formula, space group, method, remark, magnetic moment per atom [μB per atom], experiment
CaMgPO3N, Pnma, DFT (r2SCAN), -, 0.00, -
Be(HCO3)2, C2/c, DFT (r2SCAN), -, 0.00, -
LaAgCs₂Cl₆, Fm3̄m, r²SCAN+rVV10, -, 0.00, -
ZrTe₂ (zirconium ditelluride), P3̄c1, r²SCAN+rVV10, -, 0.00, -
AlScMgO₄, P2/m, DFT (r2SCAN), -, 0.00, -
InTl₂Se₃, Ibam, r²SCAN+rVV10, -, 0.00, -
HgCd3Zn2Te2Se4, Pm, r²SCAN+rVV10, -, 0.00, -
Al₇Ga₈ZnAg₁₅SrSe₃₂, P4̄, HSEsol, -, 0.00, -
AgCaSF, Pcca, r²SCAN+rVV10, -, 0.00, -
Ni3InGa3, P-3m1, DFT (r2SCAN), -, 0.00, -
HgV2O6, C2/m, r²SCAN+U, -, 0.00, -
FeCo₂Si, F4̄3m, DFT (r2SCAN), -, 1.34, "FeCo2Si (L2_1, Fm-3m): saturation moment per atom = 1.477 μB (10.2 K)"
Al₃Ir₂Co, P4/mmm, DFT (r2SCAN), the magnetic order is undecided, 0.00, -
RuLi₄H₄F, P1̄, r²SCAN+rVV10, -, 0.00, -
Mo13N24, R-3m, r²SCAN+rVV10, -, 0.00, -
Mo₄UAl₃O₂₀, P1̄, r²SCAN+U, the magnetic order is undecided, 0.00, -
Al₄NiBeO₈, P6₃mc, r²SCAN+U, -, 0.00, -
CoNi₂AgO₆, C2/m, r²SCAN+U+rVV10, -, 0.00, -
MgBa₂O₂Cl₂, I4/mmm, DFT (r2SCAN), -, 0.00, -
ScHf₅O₁₂H, P2₁/c, DFT (r2SCAN), -, 0.00, -
Ga₈Pd₃Tb₃, Cmcm, DFT (r2SCAN), 4f moments left out, 0.00, -
Sn₃In₈Zn₄MoSb₁₆, P4̄m2, r²SCAN+rVV10, -, 0.00, -
Co₇K₄O₁₄, R3, r²SCAN+U+rVV10, -, 0.00, -
PdPS, Pbcn, DFT (r2SCAN), -, 0.00, -
SnSc₂HgS₆, I4₁/amd, r²SCAN+rVV10, -, 0.00, -
ordered CuSe₀.₅S₀.₅, P3m1, DFT (r2SCAN), -, 0.00, -
Pd₃₅Hf₇Te₁₂, Cmmm, DFT (r2SCAN), -, 0.00, -
Zn₅Mg₅Te₆Se₄, P4̄m2, hybrid DFT (HSE06), -, 0.00, -
CdBiO₂Br, Amm2, r²SCAN+D4, -, 0.00, -
CdCu₂Rh₂Mg₃Sb₄, P4̄m2, r²SCAN+rVV10, -, 0.00, -
LiZnBeAlS4, P21, DFT (r2SCAN), -, 0.00, -
Mo₂Rb₆O₉, Fm3̄m, DFT (r2SCAN), -, 0.00, -